Calculated properties

Within PBE+D3(BJ), Ti4S6TeSe [Pm] is found to have an average nearest-neighbor distance at the 6-coordinate Ti site of 2.472 angstrom.

rhombohedral Ga2Y5N7 [R3m, no. 160] (on the lattice of In5Ga2N7) was studied in PBEsol, where its calculated electronic band gap equals 0.99 eV.

Within PBEsol, cubic perovskite PbSnO3 [Pm-3m] is found to have an E_f of -1.30 eV/atom.

Within PBE, rhombohedral YLiTe2 [R3m, no. 160] is found to have a harmonic average of the effective mass of holes over crystal directions of 1.058 m_0, a G_Hill of 3.87 GPa, a modulus of elasticity (Hill average) of 10.82 GPa, an elastic stiffness coefficient c11 of 28.80 GPa and an elastic stiffness coefficient c12 of 17.38 GPa.

Within PBEsol, orthorhombic MnCdGeO4 [Imma, no. 74] is found to have an E_f of -1.39 eV/atom.

Within PBEsol, rhombohedral SnMn3N [R-3m, no. 166] (remark: doubtful: it includes the strain energy of another functional's geometry) is found to have an E_f of -0.34 eV/atom.

Within r2SCAN, tetragonal FeMnBa2O6 [P4/mmm, no. 123] (remark: doubtful: it includes the strain energy of another functional's geometry) is found to have an E_f of -2.33 eV/atom.

Within PBE+D3(BJ), NbSSe [P-6m2] (+1.5% uniaxial strain along [1-100], other dimensions held) is found to have an average distance from each atom to its closest neighbor of 2.532 angstrom, a shortest S–neighbor distance in the first coordination shell of 2.480 angstrom and a maximum distance from S to its first-shell neighbors of 2.489 angstrom.

LaBiGa2S6 [P4/mmm] (on the lattice of LaYGa2S6) was studied in PBEsol, where its average distance from each atom to its closest neighbor equals 2.528 angstrom and its average nearest-neighbor distance at the 12-coordinate Bi site equals 3.295 angstrom.

Within PBE+D3(BJ), ZrSSe [P3m1] is found to have a lowest zone-centre optic mode frequency (negative when imaginary) of 115.0 cm⁻¹.

Within PBE, Sr2InTaO6 [C2/m] is found to have an a of 10.01 angstrom, a unit-cell edge length b of 5.804 angstrom, a length of lattice vector c of 5.832 angstrom, a ρ of 6.808 g/cm^3, an average distance from each atom to its closest neighbor of 2.123 angstrom and a conventional unit-cell parameter β of 125.3 deg.

rhombohedral Al3Ni2Co2 [R-3m, no. 166] was studied in PW91, where its average DOS within approximately ±0.2 eV of the Fermi level equals 1.068 states/eV per atom, its spin polarization near E_F equals -46.22 % and its maximum spin magnetic moment on a single atom equals 1.236 μB.

Within PBEsol, hexagonal palladium diselenide (PdSe2) [P63/mmc, no. 194] (at 3 GPa) is found to have an average DOS within approximately ±0.2 eV of the Fermi level of 0.560 states/eV per atom and an enthalpy difference with respect to the octahedral 1T structure of 267.0 meV/atom.

A 2D slab of zinc tungstate (ZnWO4) was studied in PBEsol, where its calculated direct gap E_g,dir equals 3.710 eV.

trigonal PtSnHfSe6 [P3m1, no. 156] was studied in SevenNet-0+D3(BJ) (machine-learned potential), where its elastic stiffness coefficient c44 equals 6.58 GPa and its isotropic Poisson ratio (VRH) equals 0.326.

tetragonal Ni3Co2Fe2 [I4mm, no. 107] was studied in EAM (force field), where its elastic stiffness coefficient c44 equals 107.8 GPa.